According to HSE12, the (101) surface plane of Ag-Cu compound Ag9Cu (space group P4/m) (13.5 Å thick layer) (remark: doubtful: the k-mesh, or the interpolation on it, may be too coarse) has a density of states within about 0.2 eV of the Fermi energy of 0.240 states/eV per atom.
At the DFT (r2SCAN) level, O-site N in RbCs2OCl (space group Cmcm) (1 out of 6) shows a total spin magnetic moment of the cell of 1 μB.
According to DFT (r2SCAN), the (100) surface plane of yttrium copper antimonide YCuSb2 (space group P4/nmm) (10.6 Å thick layer) has a density of states within about 0.2 eV of the Fermi energy of 0.348 states/eV per atom.
According to BEEF-vdW, the Sc-Mn-Co compound Sc2MnCo3 (space group P-3m1) has a net magnetic moment μ of 0.8 μB per atom.
At the DFT (r2SCAN) level, a neutral Zn antisite on the Bi site (site 1 of 2) in Sr-Zn-Bi compound Sr8ZnBi5 (space group I-4) (28-atom simulation cell, with respect to the elemental phases) shows an E_form of 3.0 eV.
At the hybrid DFT (HSE06) level, the manganese iridium cobalt germanide MnIrCoGe (space group F-43m) shows a density of states within about 0.4 eV of the Fermi energy of 0.248 states/eV per atom, an electron spin polarization in an energy window around E_F of 35.90 %, a Voigt–Reuss–Hill shear modulus of 76.45 GPa, a VRH Young's modulus of 201.1 GPa, a C11 of 243.1 GPa and a C12 of 151.1 GPa.
At the DFT (PBEsol) level, a neutral N-site vacancy (4-fold site) in Li3H3N2 (space group Pm) (32-atom host supercell) (remark: doubtful) shows a theoretical max. energy gap near E_F of 1.679 eV.
According to PET-OMat-S+D3(BJ) (machine-learned potential), a neutral Zr-site vacancy in zirconium tin selenide ZrSn2Se6 (space group P-3m1) (36-atom simulation cell, with respect to the elemental phases) has an E_form of 6.4 eV.
According to HISS, the (100) surface plane of Ta-Pt compound Ta5Pt (space group C2/m) (14.4 Å thick layer) has a WF of 4.2 eV.
According to DFT-LDA, a neutral native Mg interstitial in Mg-Ga-Sn compound Mg14GaSn (space group P-6m2) (32-atom host supercell) has a density of states within about 0.4 eV of the Fermi energy of 0.359 states/eV per atom.
According to OFR2, Hg substituting for B in Mg3BN3 (space group P4/mmm) (1 in 8) (remark: doubtful) has a total spin magnetic moment of the cell of 0.001 μB and a largest single-site spin moment (m_max) of 0.000 μB.
At the PET-OMAD-S (machine-learned potential) level, Cl-site S (site 1 of 2) in zirconium nickel chloride Zr6NiCl15 (space group Im-3m) (1 out of 30) shows a ΔE_sub of 1.0 eV.
At the PET-OMat-S (machine-learned potential) level, TaPt8 (space group I4/mmm) shows a frequency of the lowest Γ-point optical mode (negative values denote imaginary frequencies) of 89.73 cm⁻¹.
At the DFT (r2SCAN) level, the U-Ir-Sn compound UIrSn (space group P-62m) shows a density of states within about 0.4 eV of the Fermi energy of 0.829 states/eV per atom, an electron spin polarization in an energy window around E_F of 67.56 % and a largest single-site spin moment (m_max) of 2.058 μB.
According to DFT (PBEsol), MgBaS2O8 (space group R-3) has a C44 of 40.93 GPa, a Poisson's ratio from the Hill-averaged bulk and shear moduli of 0.238, a polycrystalline longitudinal sound velocity of 5.151 km/s, an aggregate shear-wave velocity V_S of 3.020 km/s and a Debye temperature (elastic) of 429.4 K.
In the lab, undoped InGaZnO4 (R-3m) shows a band gap of 3.5 eV (single crystal). According to BLYP, Si substituting for O (next to 3 Ga) in InGaZnO4 (space group R3m) (1 in 28) has a theoretical max. energy gap near E_F of 0.858 eV and a theoretical E_LUMO − E_HOMO of 0.488 eV.
At the DFT-LDA level, the ScSeS (001) surface (space group C2/m) (15.1 Å thick layer) shows a CBM depth below vacuum of 4.6 eV.
At the DFT (PBEsol) level, a neutral native Na interstitial in NpNaCO5 (space group Pmn21) (32-atom host supercell) shows a total spin magnetic moment of the cell of 9 μB and a largest single-site spin moment (m_max) of 1.715 μB.
According to DFT (r2SCAN), Ga-site Ni in rock-salt GaTe (1 out of 16) has a density of states within about 0.4 eV of the Fermi energy of 0.391 states/eV per atom.
At the DFT (r2SCAN) level, Nb2WCo9 (space group P4/mmm) shows a density of states within about 0.4 eV of the Fermi energy of 0.787 states/eV per atom.
At the hybrid DFT (HSE06) level, In substituting for Al in UNi4Al (space group F-43m) (1 in 4) shows a ΔE_sub of 0.7 eV.
At the r2SCAN+D3(BJ) level, a neutral Cu vacancy in AuCu4 (space group C2/m) (30-atom cell, Au-rich) shows an E_form of 1.0 eV.
According to DFT (r2SCAN), the strontium manganese platinum silicide Sr2MnPt3Si4 (space group P-4m2) (remark: doubtful: it includes the strain energy of another functional's geometry) has a formation energy of -0.9 eV atom⁻¹.
When undoped HfS3 (ZrSe3 type, P21/m) is measured, the optical gap is 2.8 eV (optical absorption). At the HSE06+D3 level, Hf-site Mg in hafnium sulfide HfS3 (space group P21/m) (doped with 12.5% magnesium) (remark: doubtful: the cells may be in different spin or electronic states, so their differences needn't come from the stated change) shows a theoretical max. energy gap near E_F of 0.987 eV, a theoretical E_LUMO − E_HOMO of 0.987 eV, a total spin magnetic moment of the cell of 2 μB and a largest single-site spin moment (m_max) of 0.323 μB.
According to DFT (r2SCAN), the (100) surface of Pd2Au2Bi (space group P4/mbm) (7.2 Å film) has a density of states within about 0.2 eV of the Fermi energy of 0.397 states/eV per atom.
At the mBEEF level, the (11-20) surface plane of Co-Ni-Cu-Al compound CoNiCuAl2 (space group P3m1) (5.9 Å thick layer) shows a WF of 4.7 eV.
According to HSE12, a (001)-oriented slab of BiMnSe2Br (around 13 angstroms thick, outermost bismuth swapped out for antimony) has a largest single-site spin moment (m_max) of 4.575 μB.
At the GFN1-xTB (tight binding) level, a neutral Si-site vacancy in Ge3Si2C (space group I-4m2) (54-atom host supercell) shows a density of states within about 0.4 eV of the Fermi energy of 0.177 states/eV per atom.
At the hybrid DFT (HSE06) level, a neutral In antisite on the Sb site (site 2 of 4) in Ga4InPSb4 (space group R3m) (30-atom simulation cell, with respect to the elemental phases) (remark: doubtful: it includes the strain energy of another functional's geometry) shows an E_form of 1.8 eV.
At the DFT (r2SCAN) level, Zn-site Ir (site 2 of 2) in alpha-V2Zn3O8 (1 out of 6) shows a ΔE_sub of 3.7 eV.
At the DFT (PBEsol) level, Rh2Cu3Ni3Pd4 (space group I4/mmm) shows a density of 10.91 g cm⁻³, an average nearest-neighbor distance of 2.585 angstrom, a unit cell dimension a of 3.763 angstrom, a cell parameter along the c axis of 21.45 angstrom, a mean nearest-neighbour (NN) distance of nickel for a coordination number of 12 of 2.617 angstrom and a mean nearest-neighbour (NN) distance of copper for a coordination number of 12 of 2.617 angstrom.
At the DFT (r2SCAN) level, As-site Si (6-fold site) in barium strontium cadmium arsenide BaSrCdAs2 (space group Cmc21) (1 out of 12) shows a theoretical max. energy gap near E_F of 0.941 eV and a theoretical E_LUMO − E_HOMO of 0.000 eV.